hydrogen-passivated silicon (110) surface outside the reaction site, reaction Si3H8(g) → Si2H5* + SiH3* (dissociative adsorption) at two bonded surface atoms (bare Si and bare Si), lateral cell area of 1.25 nm²
functional: HSE06-D3(BJ)//r2SCAN+rVV10 with a ωB97M-V cluster correction
remark: r2SCAN+rVV10 missed its lab check on barriers; a lower path may exist
activation barrier relative to the adsorbed state: 0.60 eV
ETS relative to separated reactants: -0.12 eV
reverse reaction barrier: 2.57 eV
overall energy barrier (largest rise from any state to a later one): 0.60 eV